DFT results

formula	system	functional	remark	isotropic hyperfine coupling constant of ⁶⁷Zn [MHz]	axial component (A∥ − A_iso)/2 of the ⁶⁷Zn hyperfine tensor [MHz]
B4 zinc(II) oxide	Ag–N complex (Ag_Zn–N_O), charge +2, spin 1, about Cs symmetry, nucleus: Zn with 3 O at 1.91 to 1.93 Å and 1 N at 2.05 Å, 2.05 Å from the atom with the most spin	r2SCAN on HSE06 geometries	rough, as it's sensitive to the k-mesh; the isotropic part lacks core polarization	4.44	3.47
corundum (aluminium oxide)	Hf–Zn complex (Hf_Al–Zn_Al), charge -1, spin 1/2, about C1 symmetry, nucleus: Zn with 6 O at 1.91 to 2.25 Å, part of the defect, 2.82 Å from the atom with the most spin	r2SCAN on HSE06 geometries	the isotropic part lacks core polarization	5.14	0.43